a-In–Ga–Zn–O with cation ratio In:Ga:Zn = 2:2:1, Ga atom (neighbours O at 1.88, 1.90, 1.97 and 2.12 Å; H at 1.66 Å; nearest metal Zn at 2.74 Å; 1.66 Å from the defect) at interstitial H (charge -1; as H on metal; nearest metals Ga at 1.7 Å, Zn at 1.8 Å, Zn at 2.7 Å, Ga at 3.0 Å and Ga at 3.1 Å) | HSE06 ΔSCF on r²SCAN geometries (remark: not checked against measurements; a learned potential made the glass; usually not the lowest form at this charge; without the cell's charged background, about 0.2 eV higher per unit of positive charge) | ΔBE(Ga 2p) relative to the Ga mean in the defect-free film: -0.17 eV
a-MoO3 surface (4.1 OH nm⁻²) representing the native oxide of molybdenum, reaction Ru(C6H6)(chd) → C12H13Ru* + H* (by C-H scission; Ru(C6H6)(chd) = (benzene)(1,3-cyclohexadiene)ruthenium), 1.46 nm² supercell, gas pressure 10 Pa | transition-state theory on HSE06-D3(BJ)//r²SCAN+rVV10 (remark: r2SCAN+rVV10 missed its lab check on sticking probabilities; a by-product's leaving isn't counted; a lower path may exist; an upper limit; its electronic state is in doubt; one patch of a glass that a learned potential made; the product can fall back, so it assumes a further step that takes 1 s; with estimated vibrations) | log10 of the site-normalised net rate (s⁻¹) at 150 °C, parallel reactions not considered: -4.9 | log10 of the site-normalised net rate (s⁻¹) at 250 °C, parallel reactions not considered: -4.4 | log10 of the site-normalised net rate (s⁻¹) at 350 °C, parallel reactions not considered: -5.8 | log10 of the site-normalised net rate (s⁻¹) at 450 °C, parallel reactions not considered: -7.1
a-In–Ga–Zn–O with cation ratio In:Ga:Zn = 10:1:1, O atom (bonded to 4 In; 3.97 Å from the defect) at interstitial H (charge -1; as a hydroxyl; nearest metals In at 2.6 Å, In at 2.6 Å, In at 2.8 Å, In at 2.9 Å and In at 3.0 Å) | r2SCAN meta-GGA (remark: such values missed their lab check; a learned potential made the glass; it may ionize in a larger cell; metals trap two of the electrons, and in HSE06 such forms are almost never as stable as charge +1; includes a lasting rearrangement of the glass) | ¹⁷O C_Q: 2.12 MHz | asymmetry η_Q of the quadrupole coupling tensor: 0.80
gas-phase protonolysis TS for AlH(CH3)2 + H2O2 → Al(CH3)2(OOH) + H2, on the singlet potential energy surface | ωB97X-D3(BJ) | H–H distance of the bond being formed: 1.09 Å | Mayer BO (H-H, forming): 0.40
V_O near the interface of Al2O3 with cation-terminated In0.5Ga0.5As(001), 0.1 Å into the In0.5Ga0.5As from interface 1, the upper cation-terminated (001) face of In0.5Ga0.5As against Al2O3, total charge 0, reaction: the O vacancy + H2 → 2 H on its cations | r²SCAN+rVV10 + transition-state theory with a kT/h prefactor (remark: one path at one site in one model; an end point may not be fully relaxed; not checked against measurements) | log10(k_f/s⁻¹) with zero-point energy correction at 125 °C: -11.8 | log10(k_f/s⁻¹) with zero-point energy correction at 400 °C: -1.5
SiClI2 on Si-terminated Mo3Si(110) | rev-vdW-DF2 (remark: this method missed its lab check) | ΔE_form (ref. HCl(g), SiH4(g), HI(g), H2(g)): -4.32 eV
zinc-blende GaAs (space group F-43m), Pb on Ga's site, with the pure elements as reservoirs | r²SCAN with HSE06 band edges (remark: not checked against measurements) | defect formation energy E^f for a mid-gap Fermi level: 1.69 eV | energetically most favorable charge state, Fermi level halfway between VBM and CBM: 1 e
gaseous RhCl(PF3), name: chloro(trifluorophosphine)rhodium | ωB97M-V//ωB97X-D3(BJ) (remark: a ground state's spin is unsure) | Cl 3p character of the orbital vacated on vertical ionization: 68 % | Rh 4d character of the orbital vacated on vertical ionization: 26 % | rms radius of the orbital vacated by ionization without geometry relaxation: 1.7 Å